compound & symmetry & case & functional & remark & result \\
\hline
6H-BaRuO3 & P63/mmc & Se substituting for O (site 2 of 2), 1 in 18 & DFT-HSE06 & doubtful: it includes the strain energy of another functional's geometry & substitutional energy 4.04 eV \\
PdMoTiZr(1 1 0) slab & F$\bar{4}$3m, No. 216 & 9.1 Å thick film & SevenNet-0 (machine-learned potential) & - & surface formation energy 1.66 J m⁻² \\
Ta2WCu & P4/mmm & (110) surface, 11.5 Å film & PET-OMat-S (machine-learned potential) & - & surface formation energy 2.47 J m⁻² \\
TiNb$_{2}$HfO$_{8}$(0 1 0) slab & Cmm2, No. 35 & 10.1 Å thick film & DFT-HSE06 & doubtful: the cells may differ in a second way, such as a distortion that only some of them made, so their differences needn't come from the stated change & magnetization M 0.00 Bohr magnetons per atom \\
Sn$_{4}$InCu$_{3}$Sr$_{2}$ & C222, No. 21 & La at the Sr position, on 1 of 6 sublattice sites & MS0 & doubtful: it includes the strain energy of another functional's geometry & substitutional energy -0.58 eV \\
YSe$_{2}$ (yttrium diselenide) & P$\bar{1}$, No. 2 & - & DFT-r2SCAN & - & volume 26.6 Å³ per atom \\
Cd2Hg4SeS5 & P1 & - & SOGGA11 & - & volume 29.1 Å³ per atom \\
TiNb$_{3}$C$_{2}$Ge$_{2}$ & P3m1, No. 156 & - & SevenNet-l3i5 (machine-learned potential) & - & lowest optical-branch frequency at the BZ center (negative for an imaginary mode) 73.61 cm^-1 \\
Ga2Al2PAs3 & Cm & Ge substituting for As (site 4 of 4), 1 in 12 & DFT-r2SCAN & - & lattice parameter a 11.23 Å; lattice parameter b 7.956 Å; cell parameter along the c axis 9.751 Å; average of the 4 shortest interatomic distances from the doping site 2.438 Å; ΔV/V (per-atom volumes) 0.280 % \\
zinc-blende GaP & F-43m & V substituting for Ga, 1 in 27 & DFT-r2SCAN & - & net spin magnetization integrated over the cell 2 Bohr magnetons; largest on-site spin moment 1.753 Bohr magnetons \\
NbVO$_{4}$ & C2/c, No. 15 & neutral vanadium vacancy defect, simulation box of 24 atoms & DFT-r2SCAN & - & net spin magnetization integrated over the cell 3 Bohr magnetons; largest on-site spin moment 0.837 Bohr magnetons \\
rock salt lanthanum monoantimonide & Fm$\bar{3}$m, No. 225 & neutral La vacancy defect, simulation box of 32 atoms & DFT-r2SCAN & - & mean outward NN displacement Δr around the defect 0.046 Å; maximum host-atom displacement 0.046 Å \\